orthorhombic Fe5Pt (Cmmm, orthorhombic) by TM (remark: doubtful: it includes the strain energy of another functional's geometry) -> formation enthalpy -0.07 eV per atom
tetragonal CdSn4SeTe4 (I4mm, tetragonal) by DFT (r2SCAN) -> formation enthalpy -0.31 eV per atom
monoclinic Cd3Ga3Bi3SeS2 (Cm, monoclinic) by DFT-LDA (remark: doubtful: it includes the strain energy of another functional's geometry) -> formation enthalpy -0.27 eV per atom
monoclinic GaAlTe3 (Cc, monoclinic) by DFT (PBEsol) -> formation enthalpy -0.32 eV per atom